According to PET-OMat-S (machine-learned potential), Al₂PtPdLa₄ in Pmm2, no. 25 has a V/N of 27.3 Å3/atom.
At the DFT-PBEsol level, CdIrNiGa in F-43m shows a V/N of 14.2 Å3/atom.
According to optPBE-vdW, PdCo₂Fe₉ in P4/mmm, no. 123 (remark: doubtful: it includes the strain energy of another functional's geometry) has a formation energy per atom of 0.03 eV/atom.
According to DFT-r2SCAN, CuTeBiSe in R3m, no. 160 has a CBM effective mass of 0.43 m0.